DFT results

r²SCAN run on IrO6Ra2Sc in Fm-3m finished: magnitude of the Ir spin magnetic moment with spin-orbit coupling = 0.73 μB, total m_s (with SOC) = 1.82 μB per formula unit
r²SCAN run on BeH4Yb in C2/c finished: CIELAB lightness L* = 49, a* = -5, b* (CIELAB color) = 8, CIELAB chroma C* = 9